- ordered Ba$_{0.5}$Sr$_{0.5}$NiO$_3$ (space group P-6m2): DFT (PBEsol) (remark: doubtful: the cell and its end members may not have kept one structure) excess enthalpy over a mechanical mixture of P63/mmc BaNiO$_3$ and P63/mmc SrNiO$_3$ 10.75 meV/atom